First-principles data

We ran transition-state theory with Eckart tunneling on PW6B95-D3(BJ)//ωB97X-D3(BJ) on the gas-phase oxidative addition Pt(CH3)2 + H2S → PtH(CH3)2(SH) (remark: the same calculation in ωB97M-V missed its lab check on rates; overstated, as the saddle lies below the reactants; may be far slower at low pressure) and found that its log₁₀ of the rate coefficient in cm³ molecule⁻¹ s⁻¹ at 100 °C in the high-pressure limit is -9.5, its log₁₀ of the rate coefficient in cm³ molecule⁻¹ s⁻¹ at 200 °C in the high-pressure limit is -9.9, its log₁₀ of the rate coefficient in cm³ molecule⁻¹ s⁻¹ at 300 °C in the high-pressure limit is -10.4 and its log₁₀ of the rate coefficient in cm³ molecule⁻¹ s⁻¹ at 400 °C in the high-pressure limit is -10.7.
When an ordered monolayer of the alcohol C10H5F17O (R-OH → RO* + ½ H2, R = 1H,1H,2H,2H-perfluorodecyl) on (111) face of bare rhodium (3.22 molecules per nm², 2 per cell) is calculated with r2SCAN+rVV10 on rev-vdW-DF2 geometries (remark: this kind of calculation missed its lab check; such changes were mostly too negative), the ΔΦ is -0.03 eV.
We ran PBEsol on r2SCAN geometries on the recoil ejection of H from the surface of rearranged form of bare monoclinic HfO2(001), then modified (added HCl: 0.9 per nm²) (kick along the outward normal to the H atom, which has 1 H-O bond to the surface and is outermost, 1.06 nm² cell at 0 K) (remark: not checked against measurements) and found that its unrelaxed removal energy of neutral H (all atoms fixed) is 5.47 eV.
When NH2 adsorbed on Ru(10-15) precovered with 0.6 cymene per nm² (1.69 nm² cell, cymene: p-cymene) is calculated with r2SCAN+rVV10//rev-vdW-DF2 (remark: the same calculation in rev-vdW-DF2 missed its lab check on clean surfaces; the search may have missed a lower arrangement of the layer; the clean surface's cell may differ in width), the adsorption energy difference from the bare surface (positive if weaker) is 0.03 eV.